| Compound | Symmetry | Case | Theory | Result |
|---|---|---|---|---|
| Mo2ReTaP4 | Pmm2 | biaxially strained by +1% in the (001) plane | DFT-PBE | cell parameter a 3.230 Å; lattice constant b 3.287 Å; c 11.26 Å; calculated density 9.485 g/cm3; average nearest-neighbor distance ⟨dNN⟩ 2.474 Å; distance from phosphorus to the closest atom in its first coordination shell 2.462 Å |
| Hf4TiC5 | Immm | - | DFT-r2SCAN | cell parameter a 3.241 Å; lattice constant b 4.585 Å; c 16.19 Å; calculated density 11.35 g/cm3; average nearest-neighbor distance ⟨dNN⟩ 2.273 Å; distance from hafnium to the closest atom in its first coordination shell 2.271 Å |